First-principles data

We ran PBE on tetragonal BaO2 in I4/mmm (+1% biaxial strain in the (110) plane) and found that its strain normal to the (110) plane is -0.625 %.